DFT results

r2SCAN meta-GGA predicts that the (102) surface plane of tetragonal LaYPd5Si2 (P4/mmm) has a surface energy per unit area of 1.43 J/m².

r2SCAN+U predicts that tetragonal Ti2SnO6 (I41/amd) has a magnetization M of 0.00 μB/atom.

HSEsol gives tetragonal NaBiCu23As7S32 (P-42m) a theoretical bandgap energy of 0.50 eV.

r2SCAN meta-GGA predicts that AlRhF6 (R32) has a formation energy from the elements of -2.81 eV atom⁻¹.

r2SCAN+U gives triclinic Ca8Mn7Si17O48 (P1) a volume per atom of 11.7 Å³ per atom.

r2SCAN meta-GGA gives rhombohedral InBO2 (R-3) a bulk modulus of 37 GPa.

r2SCAN meta-GGA gives Cu2CdGeSe3S (Cm) a bulk modulus of 67 GPa.

r2SCAN meta-GGA gives tetragonal MoO(SO4) (P4/n) a magnetization M of 0.00 μB/atom.